Simulation summary

Compound & System & Functional & Mean length of the stretching bonds [Å] \\
\hline
α-cristobalite SiO2(101) with 4.9 single silanols per nm² & band of the symmetric Mo-Cl stretch of Cl bonded to Mo (one mode per cell) at the reacting site before the step O-MoCl4* + SiH4 → O-MoHCl3* + SiH3Cl (earlier: MoCl5 binds at O-H and loses Cl as HCl), 1.6 nm² cell & DFT-PBEsol & 2.244 \\